* PdAg6Au5 in Immm: r2SCAN mean atomic volume 17.1 A^3/atom
* hexagonal CaAg<sub>2</sub>Zn<sub>3</sub> in P6/mmm: r2SCAN mean atomic volume 18.4 A^3/atom
* monoclinic CaTi<sub>2</sub>F<sub>10</sub> in C2: r2SCAN Ti 3d PDOS per atom integrated over occupied states 1.7, occupied Ti 3d band centre relative to the VBM -2.66 eV, F 2p PDOS per atom integrated over occupied states 5.5, occupied F 2p band centre relative to the VBM -1.54 eV
* orthorhombic BaAg<sub>2</sub>Ga<sub>6</sub> in Immm: r2SCAN imaginary part of the dielectric constant due to interband transitions at 0.5 eV 31, imaginary part of the dielectric constant due to interband transitions at 0.75 eV 27, imaginary part of the dielectric constant due to interband transitions at 1 eV 26, imaginary part of the dielectric constant due to interband transitions at 1.25 eV 25, imaginary part of the dielectric constant due to interband transitions at 1.5 eV 27, imaginary part of the dielectric constant due to interband transitions at 2 eV 30
* LaPd2AlSn in P4/nmm: r2SCAN Al quadrupolar coupling constant C<sub>Q</sub> (absolute value) 4.36 MHz, frequency of the uppermost Al NQR line 1.31 MHz, Sn-site V<sub>zz</sub> -15.0 ×10²¹ V/m², Sn-site field-gradient asymmetry parameter 0.00
* triclinic C<sub>20</sub>H<sub>14</sub>BrClN<sub>2</sub>O<sub>2</sub> in P-1: r2SCAN+rVV10 shifted to the HSE06 gap n (λ = 589 nm, E nearly ⊥ bc) 1.64, n (λ = 589 nm, E at 49° to b) 1.99, refractive index at 589 nm at 30° to the c axis 2.22
* monoclinic Y<sub>3</sub>Zn<sub>2</sub>Ga<sub>4</sub> in C2/m: r2SCAN density of states at the Fermi level 0.46 per eV per atom
* Zr7Co2Pt2 in Imm2: r2SCAN worst-axis ρ<sub>0λ</sub> 45.4 ×10⁻¹⁶ Ω m²
* Li5RuO6 in C2/m: r2SCAN Ru 4d partial density of states at the Fermi level per eV per Ru atom 1.41, O 2p partial density of states at the Fermi level per eV per O atom 0.36
* monoclinic C<sub>11</sub>H<sub>13</sub>N<sub>2</sub>O<sub>5</sub>PZn in P2<sub>1</sub>: r2SCAN+rVV10 11 component of the elastic stiffness tensor in Voigt notation 45.7 GPa, 12 component of the elastic stiffness tensor in Voigt notation 19.0 GPa, 13 component of the elastic stiffness tensor in Voigt notation 4.0 GPa, 22 component of the elastic stiffness tensor in Voigt notation 30.4 GPa, 23 component of the elastic stiffness tensor in Voigt notation 6.5 GPa, 33 component of the elastic stiffness tensor in Voigt notation 38.4 GPa
* monoclinic Fr<sub>2</sub>SiS<sub>3</sub> in C2/m: r2SCAN+rVV10 m<sub>e</sub>* at 20° from [101] 0.74 m₀, m<sub>e</sub>* at 2° from [10−1] 2.4 m₀, electron effective mass along [010] 2.6 m₀
* tetragonal Sc<sub>4</sub>MnRu<sub>3</sub> in I4/mmm: r2SCAN net magnetic moment μ 0.00 Bohr magnetons per atom
* rhombohedral AgSb<sub>3</sub> in R-3m: r2SCAN+rVV10 incompressibility 70 GPa
* cubic Sc<sub>6</sub>In<sub>2</sub>C in Fm-3m: r2SCAN average Sc Bader charge 1.32 e, average In Bader charge -2.41 e, average C Bader charge -2.46 e
* orthorhombic Hf<sub>3</sub>Zr<sub>4</sub>Ti in Pmm2: r2SCAN mean Bader atomic volume of hafnium 26.5 Å3, mean Bader atomic volume of zirconium 19.8 Å3, mean Bader atomic volume of titanium 19.6 Å3
* orthorhombic YPtGe in Pnma: r2SCAN mean Bader atomic volume of yttrium 14.7 Å3, mean Bader atomic volume of platinum 25.3 Å3, mean Bader atomic volume of germanium 18.1 Å3